First-principles data

monoclinic HfO2 [P2_1/c], (010) facet, 7.7 Å thick by HSE06@PBE → electron affinity 1.6 eV [experimental value: HfO2 (phase not stated): electron affinity 2.5 eV]
monoclinic BiSb3Se3Te3 [Cm], two-dimensional structure, 2L by PBE+D3(BJ) → electron affinity 4.7 eV
monoclinic Ba2CaB2O6 [C2/m], (100) facet, 4.2 Å thick by HSE06@PBE → electron affinity 1.2 eV
B3 AlP, (110) facet, 15.5 Å thick by r2SCAN0 → electron affinity 4.0 eV
Cd5S2Se2Te [I-4m2], (100) surface, 6.5 Å film by HSEsol → electron affinity 3.9 eV
tetragonal PbO [P4/nmm], two-dimensional structure, 2L by LDA → electron affinity 2.6 eV
rhombohedral ordered ZnS0.5Se0.5 [R3m], (11-20) facet, 3.9 Å thick by HSEsol → electron affinity 2.9 eV
orthorhombic MoO3, two-dimensional structure, 2L by r2SCAN+rVV10 → electron affinity 6.9 eV [experimental value: MoO3 (Pnma): electron affinity 6.4 eV]
zinc-blende GaSb [F-43m], (110) surface, 4.4 Å film by PBE → electron affinity 3.9 eV [experimental value: electron affinity 4.06 eV (single crystal, (110) face, photoelectric threshold minus gap)]
trigonal ordered Sn0.25Si0.75 [P3m1], (11-20) facet, film thickness: 4.0 Å, termination: H by PBEsol → electron affinity 2.8 eV
rhombohedral ordered In0.5Ga0.5Se0.5Te0.5 [R3m], two-dimensional structure, 2L by HSE06 (remark: doubtful) → electron affinity 4.2 eV
monoclinic Sn3S2Se4 [Cm], two-dimensional structure, 2L by LDA (remark: doubtful) → electron affinity 5.7 eV
Ga3Al2P2As3 [R3m], (11-20) surface, 8.0 Å film by PBE → electron affinity 4.1 eV
Pb3Br4Cl2, two-dimensional structure by HSE06 → electron affinity 4.0 eV
α-quartz SiO2 [P3121], (0001) surface, 5.4 Å film by PBE → electron affinity 4.7 eV [experimental value: SiO2 (amorphous): electron affinity 0.9 eV (298 K)]
tetragonal PbSnO2 [P4mm], two-dimensional structure, 2L by rev-vdW-DF2 (remark: doubtful) → electron affinity 4.5 eV